Computed values

HSE06+D3(BJ) predicts that V2CP2 (space group C2/m, no. 12) has a V/N of 10.7 Å³ per atom. r²SCAN+D3(BJ) predicts that HfTe3 (space group P21/m) has a V/N of 29.0 Å³ per atom. HSE06 hybrid DFT gives Ge4SnSSe4 (space group R3m, no. 160) (+1.5% uniaxial strain along [1-100]) a V/N of 23.8 Å³ per atom. r2SCAN meta-GGA gives Pd2ZrY (space group Amm2, no. 38) a V/N of 20.5 Å³ per atom. r²SCAN+D3(BJ)-ATM gives TiBi2ZnO6 (space group R3, no. 146) a V/N of 12.6 Å³ per atom. SevenNet-0 (machine-learned potential) predicts that Cs2K2ZnP2 (space group R-3m) has a V/N of 41.5 Å³ per atom. r2SCAN meta-GGA gives Hg2SeTe (space group I-42d, no. 122) a V/N of 32.4 Å³ per atom. DFT (PBEsol) predicts that Ti2Zr2GeSi (space group P4mm, no. 99) (-1% biaxial strain in the (001) plane) has a V/N of 17.1 Å³ per atom.